compound  space group  system  method  remark  electron effective mass m* [m_0]
monoclinic Tl2MgSiTe2Se2  C2, #5  -  TASK  -  0.38
cubic ordered Be3Cd0.5Hg0.5S4  F-43m, #216  -  MVS  -  0.27
monoclinic Sn4CaO9  C2, #5  -  r²SCAN  -  0.32
monoclinic TiLu2MgO6  P21/c, #14  -  GGA-PBEsol  -  1.71
monoclinic AsSeCl  C2/m, #12  2D slab, 3-layer-thick film  HSE06+D3  -  0.48
monoclinic HfCu2SeS2  P21/m, #11  -  r²SCAN  doubtful  0.81
CaCdI4  C2/m  -  TASK  -  0.72
triclinic ordered In0.5Ga0.5SeTe  P1, #1  -  r²SCAN  -  0.23
monoclinic ordered InZr0.5Ti0.5F5  Cm, #8  -  r²SCAN  doubtful  8.88
Fr3Ag3Sb2  R-3m  -  r²SCAN  doubtful  0.31
monoclinic ordered Sn0.6Ge0.4S0.4Se1.6  Cm, #8  -  r2SCAN+D3(BJ)  -  0.32
tetragonal MoAgLiO4  I-4, #82  -  r²SCAN  -  0.94